## CsYIn2I2Br4 in P1, No. 1
r2SCAN meta-GGA results
E_f: -1.58 eV/atom

## LaRh2Si2N in I4/mmm, No. 139
r2SCAN meta-GGA results
E_f: -1.27 eV/atom

## In2Al2NP3 in C2, No. 5
PET-OMAD-S (machine-learned potential) results
E_f: -0.41 eV/atom

## ScCoRhSi2 in I-4m2, No. 119
DFT (PBEsol) results
E_f: -0.95 eV/atom

## Sc4InGaN6 in P2/m, No. 10
r2SCAN meta-GGA results
E_f: -1.44 eV/atom

## BiPSe2I2 in Pm, No. 6
N12 results
remark: doubtful: it includes the strain energy of another functional's geometry
E_f: -0.18 eV/atom

## Al8Sb5As3 in R3, No. 146
PET-OMAD-S+D3(BJ) (machine-learned potential) results
E_f: -0.06 eV/atom

## Ag2MgSiS3Se in Cm
LAK results
remark: doubtful: it includes the strain energy of another functional's geometry
E_f: -0.78 eV/atom

## YCo2P2 in I4/mmm
vdW-DF-cx results
remark: doubtful: it includes the strain energy of another functional's geometry
E_f: -1.11 eV/atom

## Zr2PdAu in P4/mmm, No. 123
PET-MAD-S 1.6 (machine-learned potential) results
E_f: -0.56 eV/atom

## Hf2Nb2Al3 in P6/mmm, No. 191
PET-OMat-S (machine-learned potential) results
E_f: -0.23 eV/atom

## CdPb2Se3 in P-3m1, No. 164
r2SCAN meta-GGA results
E_f: -0.66 eV/atom